crystal & symmetry & system & theory & remark & result \\
\hline
Sc2MoMn & P4mm & (110) surface, 4.3 Å film & r²SCAN & - & vacuum work function 3.72 eV \\
orthorhombic Co7Fe2Si3 & Immm & - & SevenNet-0 (machine-learned potential) & - & polycrystalline transverse sound velocity 2.542 km/s; Debye temperature from elastic wave velocities 384.6 K \\
rhombohedral Rh4Sc3Zn & R-3m & Hf substitutional on Sc (HfSc) (14-fold site), 1/12 substitution & PBEsol & - & mean density of states in a window of roughly ±0.4 eV centred on EF 0.299 states/eV per atom \\
tetragonal BiCuSr & P4/nmm & Ba substitutional on Sr (BaSr), 12.5% Ba doping & r²SCAN & - & cell parameter a 4.777 Å; cell parameter along the c axis 7.280 Å; mean dopant–neighbour distance over the 10 closest atoms 3.439 Å; ΔV/V (per-atom volumes) 1.576 % \\
cubic MgOSc3 & Pm-3m & - & PBEsol & - & mean density of states in a window of roughly ±0.4 eV centred on EF 0.734 states/eV per atom \\
HfWSi & Pnma & Al substituting for W, 1 in 8 & r²SCAN & - & mean density of states in a window of roughly ±0.4 eV centred on EF 0.363 states/eV per atom \\
Cs2NaVO4 & P21/m & - & HISS & - & theoretical largest eigenvalue gap in the neighborhood of the Fermi level 6.303 eV; theoretical E_LUMO − E_HOMO 6.303 eV \\
FrGaS2 & C2/c & - & r²SCAN & - & theoretical electronic band gap 3.53 eV \\
Ti3Co2Cu & P-3m1 & - & r²SCAN & - & mean density of states in a window of roughly ±0.2 eV centred on EF 0.598 states/eV per atom; spin polarization around the Fermi energy 35.43 %; maximum local spin moment 1.485 μ_B \\
hexagonal ordered Mo0.5W0.5STe & P-6m2 & Bi substitutional on Mo (BiMo), 1/4 substitution & LDA & doubtful: it includes the strain energy of another functional's geometry & ΔE_sub 3.34 eV \\
tetragonal CuIr2O6 & P42/mnm & F substitutional on O (FO) (site 1 of 2), 1/24 substitution & r²SCAN & - & ΔE_sub -0.85 eV \\
monoclinic Br4HgTi2 & C2/m & neutral antisite Hg on the Ti sublattice (HgTi), simulation box of 28 atoms & PBEsol & doubtful & maximum local spin moment 0.452 μ_B \\